Calculated properties

| formula | system | theory | remark | core-level Zn 2p3/2 binding energy (from the vacuum level of the adsorbate-free surface, calibrated to one measured line) [eV] |
|---|---|---|---|---|
| ZnO(0001) (wurtzite, hydroxylated, 5.6 bridging OH/nm²) | surface Zn atom (bonded to 4 O, and to I of the adsorbate; 1.1 Å below the adsorbate-free surface's top heavy atom) beside the adsorbed product of the step O-H* + SnI4 → O-SnI3* + HI, coverage 0.92 per nm² | HSE06 ΔSCF on r2SCAN+rVV10 geometries | its lab check passed, but had no case like this; the slab has an unscreened polarization field; the slab's own field lowers the top's lines by roughly 0.2 eV against the substrate's; its calibration, in a metal, may not carry over; the product may have lower forms | 1024.52 |
| amorphous HfO2 with 6.7 OH per nm² | Zn atom (in C2H5Zn; bonded to C, and to 2 O of the surface) of the adsorbed product of the step O-H* + ZnEt2 → O-ZnEt* + C2H6, coverage 0.84 per nm² | HSE06 ΔSCF on r2SCAN+rVV10 geometries | its lab check passed, but had no case like this; one small patch, and a learned potential made the glass; its calibration, in a metal, may not carry over; the product may have lower forms | 1026.54 |
| bare zinc-blende ZnS(110) | surface Zn atom (bonded to 3 S, and to Cl of the adsorbate; level with the adsorbate-free surface's top heavy atom) beside reacted SiCl4 (split into Cl3Si (on S and Zn) and Cl (on Zn)), coverage 0.82 per nm² | r2SCAN ΔSCF on r2SCAN+rVV10 geometries | its lab check passed, but had no case like this; its calibration, in a metal, may not carry over; other products may be lower | 1027.33 |